According to LDA, tetragonal stannic sulfide (space group No. 122) has a calculated smallest direct gap of 1.369 eV. Measurements on SnS2 (CdI2 type, P-3m1) find a smallest direct gap of 2.88 eV (single crystal, forbidden direct transitions, optical absorption).
According to PBE+U, rhombohedral BiFeO3 (space group R3c) (-2% uniaxial strain along [0001]) has a calculated smallest direct gap of 2.118 eV.
According to HSE06@PBE, W4S5Te3 (space group Pm) (at 3 GPa) (remark: doubtful: the step to a band edge, which was taken from another method's bands, may not hold here) has a calculated smallest direct gap of 1.081 eV.
At the HSE06@PBE level, a nanosheet of CaO₄Sn₃ (lattice parameters set to PbSn₃O₄ values) shows a calculated smallest direct gap of 2.529 eV.
At the LDA level, orthorhombic AsBaIPb (space group No. 25) (remark: doubtful: the gap is so narrow that the bands may be crossed or inverted) shows a calculated smallest direct gap of 0.757 eV.
According to HSE06@PBE, spinel MgO₄Rh₂ (space group No. 227) ((111) in-plane biaxial strain of +2%) has a calculated smallest direct gap of 2.910 eV.
At the PBEsol level, AgIO3 (space group P63) shows a calculated smallest direct gap of 2.059 eV. In experiments on AgIO3 (Pca21), the band gap is 3.4 eV (approximate value).
According to LDA, monoclinic MoN₂O₂Ti (space group No. 12) ((010) plane strained biaxially by +1%, remaining dimensions unchanged) has a calculated smallest direct gap of 1.558 eV.